{"compound": "bromellite (BeO)", "system": "Au_{i}", "method": "r2SCAN meta-GGA", "remark": "the guest may have taken a host atom's site", "d_NN(Au–Be) at q = -1 [Å]": 2.05}